Ir1 Y1 Zn1(100) surface in Cmcm, 8.3 Å thick film by r2SCAN → specific surface energy 1.5 J/m^2
Cu2 Hg1 S2 Se1 Si1 Te1 in P1 by M05-2X → computed E_g 3.6 eV
Ge4 Ir1 Rh3 Y2 in C222, Si_{Ge} defect (next to 1 Ge and 4 Rh), 1 in every 12 substituted by r2SCAN+rVV10 → ΔE_sub -0.6 eV
Cr1 Ni3 Pt1(100) surface in C2/m, 19.0 Å thick film by HSE06 → work function 4.4 eV
Al3 W1 in C2/m, Zr_{W} defect (11-fold site), dopant: Zr, 25% by r2SCAN+SOC → DOS within ~0.4 eV of E_F 0.323 states/eV per atom
Fe1 Li1 Nb1 Sn1 in F-43m, Co_{Fe} defect, 1 in every 8 substituted by DD-RSH-CAM (remark: doubtful: the moment doesn't fit the electron count, so bands are partly filled on this k-mesh) → computed E_LUMO − E_HOMO 0.000 eV, M_tot per cell 5.501 Bohr magnetons, max. atomic spin moment m_s 3.230 Bohr magnetons
Nb3 S4 in P63/m, C_{S} defect (4-fold site), dopant: C, 6.25% by GFN1-xTB (tight binding) → DOS within ~0.4 eV of E_F 0.927 states/eV per atom
Ni3InAl2 in P4/mmm by PBEsol → average volume per atom 13 Å3/atom
In2 La1 Sn1 in P4/mmm, Ba_{La} defect, 1 in every 8 substituted by rev-vdW-DF2 → DOS within ~0.4 eV of E_F 0.537 states/eV per atom
AuAlS2 in C2/c by HSE06 → average volume per atom 19 Å3/atom
Hf3 Se1(110) surface in Cmcm, 10.1 Å thick film by r2SCAN+SOC (remark: doubtful: it includes the strain energy of another functional's geometry) → specific surface energy 1.8 J/m^2
As2 K5 Rb1 in P3m1, Cu_{i}^{0} defect, pure-element reservoirs, 24-atom supercell by LDA (remark: doubtful: it includes the strain energy of another functional's geometry) → defect formation energy 1.3 eV